We ran r2SCAN on HfWC2 (P63/mmc) and found that its bulk modulus is 322 GPa. We ran r2SCAN on Hf6CoGe2 (P-62m) and found that its bulk modulus is 139 GPa. We ran r2SCAN on Zn3Mn2O5 (Cmc2_1) and found that its bulk modulus is 137 GPa. When In2ClF (Pmc2_1) is calculated with r2SCAN+rVV10, the bulk modulus is 15 GPa.